Compound; Case; Functional; Remark; Apparent barrier (transition state vs. separated reactants) [eV]; Energy barrier with respect to the adsorbed state [eV]
amorphous Si3N4 with 4.3×10¹⁴ cm⁻² NH2 and 4.3×10¹⁴ cm⁻² NH; "reaction [C2H3O2]* + Ru(EtCp)(NC4H4) → EtCp* + [C2H3O2]Ru(NC4H4) (Ru(EtCp)(NC4H4) = (ethylcyclopentadienyl)(pyrrolyl)ruthenium) at a full inhibitor layer of acetic acid (bound by AcOH + NH2* → C2H3O2* + NH3; 4.3 per nm²), less one molecule per cell,, 1.16 nm² supercell"; rev-vdW-DF2//r2SCAN+rVV10; "not checked against measurements; from a constrained structure, not a true saddle; its edge-sharing tetrahedra may be unusually reactive; one patch of a glass that a learned potential made; the slab has a lower form"; 4.30; 5.21